Simulation summary

With PBEsol+SOC, we obtain for a Mn atom occupying a Ga lattice site (Mn_{Ga}) in zinc-blende gallium(III) antimonide (F4̄3m, no. 216) (1 out of 16) a largest on-site spin moment of 3.848 Bohr magnetons and a magnitude of the largest atomic orbital magnetic moment of 0.041 Bohr magnetons. With AM05+U, we obtain for SrCrF₄ (I4/mcm, no. 140) a largest on-site spin moment of 3.754 Bohr magnetons. With DFT (PBEsol), we obtain for a neutral native Ce interstitial (Ceᵢ) in tetragonal CePdAl₃ (25-atom supercell) a largest on-site spin moment of 0.443 Bohr magnetons. Calculations on LiCrP2O7 (P21) with r2SCAN+rVV10 yield a largest on-site spin moment of 2.559 Bohr magnetons. Calculations on a (101)-oriented slab of Fe₂Co₂Pd (around 11 Å in thickness, indices relative to the ordered structure's axes, outermost Co exchanged for Pt) with DFT-LDA yield a largest on-site spin moment of 3.032 Bohr magnetons. Calculations on Sb substituting for V in MgV2O4 (I41/amd) (1 in 8) with r2SCAN meta-GGA yield a largest on-site spin moment of 1.912 Bohr magnetons. With PBEsol+SOC, we obtain for Mg2MnI6 (P-31m) a largest on-site spin moment of 4.343 Bohr magnetons and a magnitude of the largest atomic orbital magnetic moment of 0.026 Bohr magnetons. With HSE06 hybrid DFT, we obtain for a two-dimensional crystal of neptunyl difluoride (R3̄m, no. 166) (2 ML) a largest on-site spin moment of 1.122 Bohr magnetons. Calculations on a neutral missing Pb atom (v_{Pb}) (site 1 of 3) in Pb₄SSe₃ (Pmm2, no. 25) (32-atom supercell) with DFT-LDA yield a largest on-site spin moment of 0.000 Bohr magnetons. Calculations on a two-dimensional crystal of plutonium(III) iodide (Cmcm, no. 63) (1L nanosheet) with rVV10 yield a largest on-site spin moment of 4.969 Bohr magnetons. With HISS, we obtain for La3Mn2N5 (Immm) (remark: not the ground state) a largest on-site spin moment of 3.244 Bohr magnetons. With DFT-LDA, we obtain for Rb₂ReBr₆ (Fm3̄m, no. 225) (remark: not the ground state) a largest on-site spin moment of 2.098 Bohr magnetons. Calculations on RbAmCO₅ (P6₃/mmc, no. 194) with rMS-RPBEl yield a largest on-site spin moment of 4.372 Bohr magnetons. Calculations on BaCo₃NiO₈ (R3̄m, no. 166) with r2SCAN+rVV10 yield a largest on-site spin moment of 0.278 Bohr magnetons. Calculations on a Sc atom occupying a Cu lattice site (Sc_{Cu}) in chalcopyrite copper thiogallate (1 out of 10) with r2SCAN meta-GGA yield a largest on-site spin moment of 0.660 Bohr magnetons. Calculations on the (100) CoI₂O₆ surface (P2₁, no. 4) (film thickness 10.8 Å) with HSE12 yield a largest on-site spin moment of 2.731 Bohr magnetons.